We ran PET-MAD-S 1.6 (machine-learned potential) on KNbCl6 in I-4m2 (remark: doubtful: it includes the strain energy of another functional's geometry) and found that its relative energy E_rel (reference: P21 structure) is 8.05 meV atom⁻¹.
When SiO2 in I41/amd is calculated with PBEsol (remark: doubtful: it includes the strain energy of another functional's geometry), the relative energy E_rel (reference: P21 structure) is 135.2 meV atom⁻¹.
We ran PBE on HfZrO4 in Cmmm (remark: doubtful: it includes the strain energy of another functional's geometry) and found that its relative energy E_rel (reference: P21 structure) is 33.36 meV atom⁻¹.